First-principles data

[M06-SX] LaMnAl3 [Pm-3m]: computed bandgap = 0.00 eV
[GGA-PBEsol] RhPtNiGa(110) surface [F-43m], 4.2 Å thick: D(E) averaged from about 0.2 eV below to about 0.2 eV above EF = 1.351 states/eV per atom, spin polarization P close to the Fermi level = -48.44 %, maximum atom-resolved spin moment = 0.677 μ_B
[HSE] elpasolite K2NaCrF6(110) surface, 5.8 Å thick: computed bandgap = 5.13 eV
[r²SCAN] Ir2Ni5Ga [Fmmm], Al substituting for Ga, 1 in 4: D(E) averaged from about 0.4 eV below to about 0.4 eV above EF = 1.273 states/eV per atom
[LAK] Ti3Ta4NbC4 [P3m1]: D(E) averaged from about 0.4 eV below to about 0.4 eV above EF = 0.549 states/eV per atom
[GGA-PBEsol] Ca2Sc3Se6 [C2/m]: incompressibility = 56 GPa
[HISS] NaTmS2O8 [P21/m], (010) surface, 6.9 Å film: ionization potential = 9.46 eV
[r²SCAN] Ag4Cu(110) surface [Pmmm], 6.8 Å thick: WF = 4.47 eV
[HSE] Sc5RuPd4(110) surface [P4/mmm], 4.6 Å thick: computed bandgap = 0.00 eV
[PBEsol+DMFT] L12-ordered CrPt3: max. long-lived d moment (PM state) = 3.356 μ_B, highest instantaneous on-site magnetic moment of the d electrons = 3.640 μ_B
[GGA-PBEsol] KNa2VSe4(100) surface [I-42m], 7.5 Å thick: CBM depth below vacuum = 4.50 eV
[r²SCAN] CaHgO2 [P6_3/mmc]: reciprocal of the direction-averaged inverse hole effective mass = 1.223 mₑ
[r2SCAN+D3(BJ)-ATM] SrRu2GeP [I4mm], substitutional Ca impurity at the Sr site (Ca_Sr), 11.1% Ca doping: D(E) averaged from about 0.4 eV below to about 0.4 eV above EF = 0.428 states/eV per atom
[GGA-PBEsol] ZnGa2GeO6 [P-3m1], S substituting for O (next to 3 Ga), 1 in 24: computed energy separation between the highest filled and lowest empty states = 0.000 eV
[r2SCAN+SOC] Ti10Sn7 [P-31m], substitutional Sc impurity at the Ti site (Sc_Ti) (14-fold site), 1-in-20 replacement: energy of substitution = -0.10 eV
[vdW-DF2] YFBr2 [Immm], sheet, 3 layers: computed bandgap = 3.57 eV